Computed values

Compound, System, Method, Remark, r_min(Mg-Mg) within the cluster [angstrom], d_min to surface O [angstrom], Cluster net charge from Bader analysis [e], "ms of the cluster (Hirshfeld, net) [Bohr magnetons]", "Metal–support adhesion energy of the whole cluster, with the free cluster held in its adsorbed shape (positive if bound) [eV]"
a 3-atom Mg cluster on α-cristobalite SiO2(101) with 4.9 single silanols per nm², lowest heaped or upright form, r2SCAN+rVV10, may include a change of the surface itself, 3.07, 2.20, 0.40, 0.0, 0.66